the reaction Al(N(CH3)3)* → Al* + N(CH3)3* on Al-terminated RuAl(100) | harmonic transition-state theory on RPBE//rev-vdW-DF2 (remark: only an estimate, as no saddle converged) | log10 k_fwd (s⁻¹) at 200 °C: 9.9 | log10 k_fwd (s⁻¹) at 300 °C: 10.4 | log10 k_fwd (s⁻¹) at 400 °C: 10.8
Hf₀.₅Zr₀.₅O₂:Sb (12.5 cat%) in the monoclinic P21/c phase with compensating V_O on 3.12% of sites, σ = 0, single SQS configuration, Hf₁₄Zr₁₄Sb₄O₆₂ | r2SCAN+rVV10 | mean Bader net atomic charge on antimony: 1.99 e | mean Bader net atomic charge on hafnium: 2.72 e | mean Bader net atomic charge on zirconium: 2.68 e | mean Bader net atomic charge on oxygen: -1.35 e
fluorinated monoclinic HfO2(-111), with 18.3 F per nm², N atom (bonded to 2 C and Si, and to Hf of the surface; one of 2 alike) of intact adsorbed SiMe2(NMe2)2, coverage 0.76 per nm² | r2SCAN on r2SCAN+rVV10 geometries (remark: the surface is metastable, as it has a lower form; a bond of the surface opens) | ground-state QTAIM charge of N: -1.52 e | Bader charge of N with the core hole (hole charge included): -1.32 e | extra electrons in the adsorbate's Bader volumes with the core hole relative to the ground state (overestimate of charge transfer): 0.13 | highest minus lowest initial-state N 1s core-level shift (CLS) among like atoms: 0.34 eV
the gas-phase ion-pair formation e⁻ + 1-C4H8 → CH3CHCHCH2⁺ + H⁻ + e⁻, parent molecule: 1-butene | r2SCAN-D4//ωB97X-D3(BJ) (remark: not checked against measurements) | thermochemical onset at 0 K: 10.09 eV
a free-standing (001) film of 6 cation layers cut from polar orthorhombic (Pca21) HfO2, polar axis c, 1×2 cell, with 2 × (OH⁻ added on the positive face and H⁺ added on the negative face), doped with 2 In for Hf and 1 O vacancy per 52 Å² cell, dopants in the middle layers | one-shot HSE06 on r2SCAN+rVV10 orbitals and geometries (remark: not checked against measurements) | solution energy (taking up bixbyite In2O3 and giving off monoclinic HfO2): 0.075 eV per In
the gas-phase ligand exchange Pt(MeCp)(CH3)3 + AlH(CH3)2 → PtH(MeCp)(CH3)2 + Al(CH3)3 | transition-state theory with Eckart tunneling on r2SCAN-D4//ωB97X-D3(BJ) (remark: not checked against measurements) | log10 rate constant (cm3 molecule-1 s-1, 100 °C, high-P limit): -20.3 | log10 rate constant (cm3 molecule-1 s-1, 200 °C, high-P limit): -19.4 | log10 rate constant (cm3 molecule-1 s-1, 300 °C, high-P limit): -18.8 | log10 rate constant (cm3 molecule-1 s-1, 400 °C, high-P limit): -18.4
aqueous cleavage of the Si-O bond of Si(C2H5)(OH)2-OSiH3 (a cluster model of a low-k film or a silane's monolayer) by water, associative pathway in pure water, 3 extra explicit H2O | r2SCAN-D4/SMD//B3LYP-D4 (remark: this method missed its lab check) | free energy of activation ΔG_act (25 °C, max. rise from reactants or any prior minimum): 96.6 kJ mol⁻¹ | log10 k (Eyring, per bond, k in s⁻¹, 25 °C, pure water): -4.1
Si(100)-(2×1) surface made up of H–Si–Si–OH dimers with all OH groups on one side of the row, band of the bend of OH bonded to Si (mixed with the motion of the slab's own bonds; 4 modes per cell), lateral cell size 1.2 nm² | r2SCAN+rVV10 | min. harmonic freq. in the band: 890 cm-1 | harmonic wavenumber of the highest mode in the band: 915 cm-1
F adatom on mixed OH/H₂O-terminated GaN(0001), 3:1 OH:H₂O on the top Ga atoms, adsorbate loading of 0.95 per nm² | r2SCAN+rVV10 (remark: the slab has an unscreened polarization field; the surface is metastable, as it has a lower form; a bond of the surface opens) | net Bader charge of the adsorbate: -0.81 e | ΔE_vac on adsorption: 0.01 eV | adsorbate spin magnetic moment from Hirshfeld partitioning (absolute value): 0.00 Bohr magnetons
the transition state in the aqueous cleavage of the Zr-O bond of Zr(OH)3-OSi(OH)3 (a cluster model of a silicate of Zr) by water, 3 further explicit waters, in pure water, hydrolysis; at this point: Zr-O breaks | B3LYP-D4/C-PCM | distance between the central Zr and the leaving O: 3.195 Å | imaginary-mode frequency ν_i (magnitude): 92 cm-1
surface decomposition of SiCl₂I₂* to SiClI₂* + Cl* on the Si termination of tetragonal-phase MoSi₂(112) | RPBE//rev-vdW-DF2 (remark: the path may rise further; the barrier may be far too high, as the path may not begin at the reactant's lowest pose; only an estimate, as no saddle converged) | apparent activation energy relative to the gas-phase reactant: 0.50 eV
gas-phase dissociative ionization e⁻ + TiCpCl → TiCp + Cl⁺ + 2 e⁻ | CCSD(T)//ωB97X-D3(BJ) (remark: not checked against measurements; a ground state's spin is unsure) | thermochemical onset at 0 K: 18.41 eV